Calculated properties

## Lu-substituted wurtzite GaN (8.33% cation-site substitution), no applied stress, one SQS realization with cell contents Ga44Lu4N48
r2SCAN meta-GGA results
remark: not checked against measurements
static relative permittivity εr normal to c at constant strain: 9.89
low-frequency dielectric constant for E ∥ c, clamped cell: 11.20

## Mg on Al's site in a stack of amorphous Al2O3 between Mo(110) electrodes, 2.9 Å from the electrode's outer plane at interface 1, at a site bonded to 4 O, 8.9×10¹³ per cm²
LAK results
remark: one site in one model; includes another atom's leaving its site; includes a wider rearrangement of the stack; another form of the defect shifts it differently; only its sign was checked against measurements
shift in electron barrier height (positive if the EWF increases): -0.20 eV

## C (Fd-3m, No. 227), ordered alloy with N on 1 of 16 C sites, neutral C15N supercell, space group R3m, (111)[11-2] shear, all other stress components relaxed
r2SCAN meta-GGA results
remark: not checked against measurements; the cell distorts with no load, and only one orientation of that was followed; earlier instabilities weren't tested
theoretical strength in shear τth (first local maximum of the Cauchy stress): 34.6 GPa
shear strain (engineering) at peak stress: 8.8 %

## polar orthorhombic (Pca21) Hf0.5Zr0.5O2 with Al on 6.25% of the cation sites, Ge on 3.12% of the cation sites and compensating vacancies on 1.56% of the O sites, stress-free, one quasi-random Zr15Hf14Al2GeO63 cell
DFT-LDA results
remark: not checked against measurements
tr(ε∞)/3: 5.20

## the gas-phase dissociation BH2(SiMe3) → BH(SiMe3) + H
r2SCAN-D4//ωB97X-D3(BJ) results
remark: not checked against measurements
bond dissociation energy at 0 K: 4.08 eV

## Co (P63/mmc), cleavage on the (10-10) plane
DFT (PBEsol) results
remark: this method missed its lab check; leaves out plastic flow and lattice trapping
Griffith fracture toughness K_Ic (min. over crack front orientations): 1.34 MPa m^0.5
maximum Griffith mode-I fracture toughness over crack-front directions: 1.38 MPa m^0.5

## amorphous InGaZnO4 of low density (4.75 g/cm³), O atom (of a hydroxyl; neighbours Ga at 1.96 Å (which has 3 O), Ga at 2.17 Å (5 O), In at 2.22 Å (5 O); H at 1.002 Å; 1.0 Å from the defect) at an O vacancy holding two H (charge +2; as one H on metal and a hydroxyl; the missing O was bonded to 1 Ga and 2 Zn; nearest metals Ga at 1.8 Å, Zn at 2.5 Å, Zn at 2.8 Å, In at 3.1 Å and Ga at 3.7 Å)
r2SCAN ΔSCF results
remark: a learned potential made the glass; without the cell's charged background, about 0.2 eV higher per unit of positive charge
ΔBE(O 1s) relative to the O mean in the defect-free film: 2.10 eV

## interstitial hydrogen in amorphous indium zinc oxide (In:Zn = 1:3)
HSE06 (relaxed in HSE06) results
remark: a learned potential made the glass; probably too shallow; leaves out levels buried in the valence band; some of its traps are shallow in r2SCAN, and may ionise in a larger cell
SD over sites of the filled KS level of H, q = -1: 0.22 eV

## silanol-terminated SiO2(101) in the α-cristobalite structure, αOH = 4.9 OH/nm² (single silanols only), reaction O-Zr(C5H5)(NMe2)2* + H → O-Zr(C5H5)(NMe2)* + HNMe2 (ligand's removal by a hydrogen atom; following O-H* + ZrCp(NMe2)3 → O-Zr(C5H5)(NMe2)2* + HNMe2; the grafted Zr is bonded to one O of the surface), periodic surface cell, 1.63 nm²
rev-vdW-DF2//r2SCAN+rVV10 results
remark: not checked against measurements; other bonds change too
energy barrier of the reverse surface reaction, from adsorbed products: 1.36 eV
ΔE‡_overall, largest rise from any state to a subsequent one, desorption step included: 1.10 eV

## gas-phase reaction W(O)Et4 → W(O)Et3 + Et
PBE0-D3(BJ) results
BDE at 298 K: 170.0 kJ/mol
entropy change of the reaction at 298 K and 1 bar: 231 J/(mol K)

## amorphous HfO2 sandwiched between two Pt(111) electrodes, Hf atom (bonded to 7 O at 2.07 to 2.37 Å; 5.5 Å into the amorphous HfO2 from the electrode's outer plane) in a stack
LAK ΔSCF on r2SCAN geometries results
remark: atoms' shifts narrowly missed their lab check; one small model of the interface; the stack has a lower, rebuilt form; the oxide's binding energies are probably too high
Fermi-referenced Hf 4f binding energy of the solid minus the vacuum-referenced value for HfF4 gas: -8.93 eV

## 4H-SiC(0001), with one OH on each top Si atom, reaction O-H* + Hf(NMe2)4 → O-Hf(NMe2)3* + HNMe2 (first ligand exchange), periodic surface cell, 0.98 nm²
r2SCAN+rVV10 results
remark: not checked against measurements; on the hexagonally stacked one of this polytype's two terraces; other bonds change too
energy change on going from the separated reactants to the separated products: -2.41 eV
E_rxn with the gaseous product still adsorbed, relative to the separated reactants: -1.95 eV

## Si DB backed by three O atoms near the Si0.75Ge0.25(001)/SiO2 interface, Si0.75Ge0.25 strained to Si, 3.6 Å into the amorphous SiO2 from interface 2, total charge 0, reaction: Si-H + HCl → Si-Cl + H2
HSE06 hybrid DFT results
remark: one path at one site in one model; not checked against measurements
energy of the reaction's starting structure, taking the isolated uncharged passivated site plus HCl in vacuum as zero: 0.11 eV
E(TS) w.r.t. isolated passivated site (q = 0) + gas-phase HCl: 1.78 eV
final-state energy relative to the isolated neutral passivated site and gas-phase HCl: -0.28 eV
ΔE_rxn (separated reactants → separated products): -0.67 eV

## AlN, Al-on-N antisite defect (Al(N)), charge 0, spin 1, about C3v symmetry, nucleus: N with 4 Al at 1.85 to 1.90 Å, 3.1 Å from the atom with the most spin, mean of 3 alike
r2SCAN on HSE06 geometries results
remark: in a test radical the isotropic part was over 25% off the all-electron value
isotropic ¹⁴N hfcc: 1.36 MHz
¹⁴N anisotropic hyperfine constant b (A∥ = a + 2b): 0.43 MHz

## β-Si3N4(0001) functionalized with NH2 at 6.0/nm² and NH at 6.0/nm², band of the antisymmetric C-H stretch of CH3 bonded to N (the higher in wavenumber of 2 such; 3 modes per cell) at the reacting site after the step N-H* + Hf(NMe2)4 → N-Hf(NMe2)3* + HNMe2, supercell cross-section 1.5 nm²
DFT (PBEsol) results
remark: such values missed their lab check in r2SCAN+rVV10; the product may have lower forms
intensity-weighted centroid of the harmonic frequencies: 2999 cm-1

## hydroxyl-covered monoclinic HfO2(-111) with OH densities of 2.3 nm⁻² (terminal) and 2.3 nm⁻² (bridging), surface O atom (bonded to 2 Hf, and to Hf of the adsorbate; 0.6 Å below the adsorbate-free surface's top heavy atom; one of 2 alike) beside the adsorbed product of the step O-H* + (O)2Hf(C5H5)(NMe2)* → (O)3Hf(C5H5)* + HNMe2 (earlier: HfCp(NMe2)3 binds at O-H and loses NMe2 as HNMe2, then the grafted group loses NMe2 as HNMe2 to another O-H), adsorption density 0.76 nm⁻²
r2SCAN+rVV10 results
remark: the product may have lower forms
d_min(O–Hf): 2.12 angstrom
max. O-Hf bond distance: 2.22 angstrom
d(O–Hf_ads): 1.97 angstrom

## reaction IrO(MeCp)* → IrO* + (MeCp)* on Ir(111)
harmonic transition-state theory on RPBE//rev-vdW-DF2 results
remark: the path may rise further; only an estimate, as no saddle converged
log10 k_fwd (s⁻¹) at 200 °C: 7.8
log10 k_fwd (s⁻¹) at 300 °C: 8.9
log10 k_fwd (s⁻¹) at 400 °C: 9.8
log10 kb (s⁻¹ per site, unit coverages) at 300 °C: 3.4

## Ni2Al3 (P-3m1), O trapped at a vacancy of Al, the lowest of the inequivalent Al sites, O next to 3 Al, one Ni atom moved from its own site to a site of Al, including the vacancy's formation, O taken from H2O with release of H2, removed Al referred to the pure element
r2SCAN+rVV10 on rescaled r2SCAN geometries results
remark: not checked against measurements
energy of solution ΔE_sol (ZPE not included): 2.30 eV
dissolution energy with r2SCAN zero-point correction: 2.07 eV

## amorphous multicomponent oxide with In, Ga and Zn cations in a mole ratio of 4:2:3, O atom (bonded to 1 In, 2 Ga and 1 Zn; 2.51 Å from the defect) at an O vacancy holding two H (charge 0; as two H on metals; the missing O was bonded to 2 In and 2 Ga; nearest metals Ga at 1.7 Å, Ga at 2.2 Å, In at 2.4 Å, In at 2.4 Å and Zn at 3.6 Å)
HSE06 on r2SCAN geometries results
remark: such values missed their lab check; a learned potential made the glass; the sign means little, as η is near 1
¹⁷O quadrupole coupling constant (C_Q): 2.75 MHz

## clean ruthenium (0001) surface, reaction [C5H7O2]* + RuCpEt(CO)2 → [C5H7O2]Ru(C5H5)Et(CO)* + CO (RuCpEt(CO)2 = dicarbonyl(cyclopentadienyl)(ethyl)ruthenium) at a full inhibitor layer of acetylacetone (enol) (bound by Hacac → C5H7O2* + ½ H2; 2.5 per nm²), less one molecule per cell,, lateral cell area 1.57 nm², under 10 Pa of gas
transition-state theory on optB88-vdW//r2SCAN+rVV10 results
remark: not checked against measurements; from a constrained structure, not a true saddle; with estimated vibrations
common logarithm of the net per-site reaction rate in s⁻¹ at 150 °C, competition from other reactions ignored: -8.0
common logarithm of the net per-site reaction rate in s⁻¹ at 250 °C, competition from other reactions ignored: -6.4
common logarithm of the net per-site reaction rate in s⁻¹ at 350 °C, competition from other reactions ignored: -5.5

## substitutional nitrogen impurity (N_O) in an amorphous oxide of In and Ga in the atomic ratio 3:1
HSE06 (relaxed in HSE06) results
remark: a learned potential made the glass; not checked against measurements, and a related check on crystals missed; the sites that gave a value needn't be typical
SD over sites of the energy of incorporation from ½N2 into an existing oxygen vacancy (charge 0 before, -1 after, Fermi level at the conduction band edge): 0.43 eV

## N dangling bond (backed by three Ga) with added H near the interface of Al2SiO5 on GaN(0001), N-face GaN(000-1)/Al2SiO5, interface no. 2, 1.3 Å on the GaN side
r2SCAN meta-GGA results
remark: one site in one model; this method missed its lab check
N–H interatomic distance, q = 0: 1.022 angstrom
N-H stretch harmonic vibrational frequency in the 0 charge state: 3415 cm-1
anharmonic N-H stretch LVM frequency, charge state 0: 3265 cm-1
N-D stretch frequency in the harmonic approximation, charge state 0: 2495 cm-1
anharmonic fundamental N–²H stretch wavenumber, charge state 0: 2415 cm-1

## dissociative electron ionisation of an isolated SF3Cl molecule into SF3⁺, atomic chlorine and 2 outgoing electrons
PBE0-D3(BJ)//ωB97X-D3(BJ) results
remark: not checked against measurements
minimum energy thermochemically required for the reaction at 0 K: 10.79 eV

## third transition state in the aqueous cleavage of the Si-Ge bond of Si(OSiH3)3-GeH3 (a cluster model of SiGe under its native oxide) by OH⁻, 3 further explicit waters, etchant at 1 mol/L, associative path; at this point: H transfer
B3LYP-D4/C-PCM results
Si(central)–Ge(leaving) bond length: 3.985 angstrom
magnitude of the unstable-mode frequency: 1338 cm-1

## o-phase Hf0.5Zr0.5O2(100) on an amorphous Al2O3 layer, Al atom (bonded to 5 O at 1.80 to 1.93 Å; 0.8 Å into the amorphous Al2O3 from the interface) in a stack
HSE06 ΔSCF results
remark: atoms' shifts narrowly missed their lab check; one small model of the interface; the alloy is an ordered stand-in; the frozen core made Al's shifts 12% off in test molecules
Al 2p core-level shift with respect to the mean binding energy in the a-Al2O3 interior: -0.03 eV

## amorphous-phase Sc2O3, reaction Sc-O + H2O → Sc-OH + H-O of one molecule with one Sc-O bond, one representative scissile bond (2.31 Å), attacked Sc centre bound to 7 O, leaving-group O bound to 4 Sc at 90°, 100° and 132° to the scissile bond
r2SCAN on r2SCAN+rVV10 geometries results
remark: barely checked against measurements; a learned potential made the glass; other bonds change too; probably about 0.2 eV too low, to judge by coupled cluster on molecules; the search is unsure in glasses with a metal; includes the molecule's move from another atom, where it may react more easily; a higher saddle may lie on the way
activation energy Ea from the lowest-energy pre-reaction state at the bond: 0.81 eV

## a free-standing (110) film of 7 cation layers cut from tetragonal (P42/nmc) Hf0.5Zr0.5O2, indexed on a 3.6 × 3.6 × 5.2 Å cell, Hf and Zr in alternate planes, bare
r2SCAN+rVV10 results
remark: not checked against measurements; the film left that phase as it relaxed, and what it became depends on the search
mean M–(μ_2-O) bond distance on the face with the lower vacuum energy level: 2.03 angstrom
average Bader charge of 2-fold cation-coordinated oxygen at the lower-vacuum-level surface: -1.28 e
mean M–(μ_3-O) bond distance on the face with the lower vacuum energy level: 2.06 angstrom
average Bader charge of 3-fold cation-coordinated oxygen at the lower-vacuum-level surface: -1.28 e
mean M–(μ_4-O) bond distance on the face with the lower vacuum energy level: 2.24 angstrom
average Bader charge of 4-fold cation-coordinated oxygen at the lower-vacuum-level surface: -1.37 e

## the bcc Mo(110) / 7.1 Cl atoms per nm² / bcc Mo(110) junction, listed from the bottom up, close-packed rows parallel
r2SCAN meta-GGA results
remark: an idealized interface
average QTAIM (Bader) charge of the interlayer Cl atoms: -0.74 e
minimum Cl–Mo separation: 2.40 angstrom

## kingstonite (Rh3S4) (C2/m, No. 12), after r2SCAN structural relaxation, unit cell with c < a < b
HSE06 hybrid DFT results
ρλ product (constant mean free path, from the direction-averaged conductivity): 76.2 ×10⁻¹⁶ Ω m²

## amorphous multicomponent oxide with In, Ga and Zn cations in a mole ratio of 5:1:6, O vacancy holding two H (charge +1; as two H on metals; the missing O was bonded to 4 Zn; nearest metals Zn at 1.8 Å, Zn at 1.9 Å, Zn at 1.9 Å, Zn at 2.1 Å and Ga at 3.5 Å)
r2SCAN meta-GGA results
remark: not checked against measurements; a learned potential made the glass; the structure isn't a minimum in HSE06; this form is never the stable one in HSE06
root-mean-square width of the entire electron spin resonance spectrum arising from indium, gallium and hydrogen hyperfine interactions: 14.4 mT
RMS field spread σB of the whole In, Ga and H EPR hyperfine pattern about its center of gravity (largest single-nucleus contribution excluded): 7.5 mT
spin delocalization (participation ratio, fraction of the ~160-atom cell): 0.063

## the reaction CHCHO* → HCO* + CH* on Rh(111)
harmonic transition-state theory on optB88-vdW//rev-vdW-DF2 results
remark: the same calculation in rev-vdW-DF2 missed its lab check on barriers
log10 k_fwd (s⁻¹) at 200 °C: 6.5
log10 k_fwd (s⁻¹) at 300 °C: 7.6
log10 k_fwd (s⁻¹) at 400 °C: 8.4
log10 kb (s⁻¹ per site, unit coverages) at 300 °C: 4.7

## rutile TiO2, (110) film at -1% biaxial strain, space group Imma
HSE06 on r2SCAN+rVV10 geometries results
remark: not checked against measurements
calculated bandgap: 3.45 eV